Simulation summary

According to r2SCAN, Zn2Ca (space group Imma, orthorhombic) (remark: metallic, and in good metals electrons carry most of the heat) has an electronic thermal conductivity κe at 300 K estimated using the Wiedemann-Franz law of 34 W/m-K, a Pugh's ratio B/G of 1.86, a longitudinal speed of sound of 4.34 km/s, a vt of 2.43 km/s, an average speed of sound of 2.70 km/s, a Debye temperature TD of 293 K and a minimum lattice contribution to the thermal conductivity of 0.68 W/m-K.
According to r²SCAN+U, Cs2Ni3VF12 (space group R-3m) has an energy above the convex hull of 33 meV atom⁻¹ and a density ρ of 4.33 g cm⁻³.
At the r2SCAN level, Mg12Zn6Ga (space group R-3) shows an absolute value of the nuclear quadrupole coupling constant of gallium of 1.55 MHz and a highest NQR transition frequency for Ga of 0.774 MHz.
At the r²SCAN+U level, ZrMn2Ba3O9 (space group P63/mmc, hexagonal) shows a density of states effective mass for electrons of 17 m_0, an effective density of states for electrons at T = 300 K of 1.8e+21 cm⁻³, an E(next same-spin CB) − E(lowest CB) of 0.00 eV, a mh* of 2.1 m_0, a hole density-of-states effective mass of 2.0 m_0 and an effective valence band density of states (300 K) of 6.9e+19 cm⁻³.